{"formula": "ZrZnSb2", "sg": "Amm2", "xc": "PET-OMat-S (machine-learned potential)", "shear modulus (VRH average) [GPa]": 21.00, "VRH Young's modulus [GPa]": 57.49, "Voigt-Reuss-Hill Poisson ratio ν_VRH": 0.369, "polycrystalline longitudinal sound velocity [km/s]": 3.718, "speed of sound (shear waves, polycrystal) [km/s]": 1.694, "Debye temperature from elastic constants [K]": 200.8}
{"formula": "M'-LuTaO4", "sg": "P2/c", "xc": "DFT-r2SCAN", "shear modulus (VRH average) [GPa]": 75.95, "VRH Young's modulus [GPa]": 194.7, "total-energy difference E − E_C2/c [meV atom⁻¹]": -3.64, "Voigt-Reuss-Hill Poisson ratio ν_VRH": 0.282, "polycrystalline longitudinal sound velocity [km/s]": 5.071}
{"formula": "tetragonal Pb₄HgS₃Se₂", "sg": "I4mm", "xc": "MACE-MPA-0 (machine-learned potential)", "shear modulus (VRH average) [GPa]": 17.94, "VRH Young's modulus [GPa]": 46.80, "elastic tensor component C11 [GPa]": 80.65, "elastic tensor component C12 [GPa]": 46.17, "elastic tensor component C13 [GPa]": 19.29, "elastic tensor component C33 [GPa]": 50.03}
{"formula": "tetragonal ScCu₄ZnAl₂", "sg": "P4/mmm", "xc": "MACE-MPA-0 (machine-learned potential)", "shear modulus (VRH average) [GPa]": 42.17, "VRH Young's modulus [GPa]": 111.5, "elastic tensor component C11 [GPa]": 192.2, "elastic tensor component C12 [GPa]": 41.78, "elastic tensor component C13 [GPa]": 93.99, "elastic tensor component C33 [GPa]": 110.3}
{"formula": "trigonal ScAl₂Si₂", "sg": "P-3m1", "xc": "PET-MAD-S 1.6 (machine-learned potential)", "shear modulus (VRH average) [GPa]": 43.16, "VRH Young's modulus [GPa]": 110.5, "elastic tensor component C11 [GPa]": 136.3, "elastic tensor component C12 [GPa]": 70.24, "elastic tensor component C13 [GPa]": 53.20, "elastic tensor component C33 [GPa]": 129.0}
{"formula": "Mn2Fe2PdPt", "sg": "P2/m", "xc": "MACE-MPA-0 (machine-learned potential)", "remark": "not the ground state", "shear modulus (VRH average) [GPa]": 65.12, "VRH Young's modulus [GPa]": 161.8, "Voigt-Reuss-Hill Poisson ratio ν_VRH": 0.243, "polycrystalline longitudinal sound velocity [km/s]": 4.255, "speed of sound (shear waves, polycrystal) [km/s]": 2.480, "Debye temperature from elastic constants [K]": 342.5}
{"formula": "In3Ga3SbAs5", "sg": "Pmm2", "xc": "PET-OMAD-S (machine-learned potential)", "shear modulus (VRH average) [GPa]": 27.54, "VRH Young's modulus [GPa]": 70.73, "Voigt-Reuss-Hill Poisson ratio ν_VRH": 0.284, "empirically predicted hardness HV [GPa]": 4.158, "polycrystalline longitudinal sound velocity [km/s]": 4.072, "speed of sound (shear waves, polycrystal) [km/s]": 2.236}
{"formula": "WPd3In2", "sg": "P4/mmm", "xc": "PET-OMat-S (machine-learned potential)", "shear modulus (VRH average) [GPa]": 42.89, "VRH Young's modulus [GPa]": 117.0, "elastic tensor component C11 [GPa]": 207.1, "elastic tensor component C12 [GPa]": 101.1, "elastic tensor component C13 [GPa]": 123.9, "elastic tensor component C33 [GPa]": 172.6}